r²SCAN ΔSCF predicts that an In atom (neighbours O at 2.09, 2.10, 2.14 and 2.45 Å; H at 1.79 Å; nearest metal Ga at 3.14 Å; 1.79 Å from the defect) at interstitial H (charge -1; as H on metal; nearest metals In at 1.8 Å, Zn at 2.0 Å, Ga at 2.9 Å, Ga at 3.0 Å and Ga at 3.2 Å) in amorphous InGaZnO4 (remark: not checked against measurements; a learned potential made the glass; usually not the lowest form at this charge; includes a lasting rearrangement of the glass; without the cell's charged background, about 0.2 eV higher per unit of positive charge) has an In 3d core-level binding energy shift relative to the In average in the defect-free film of -0.14 eV.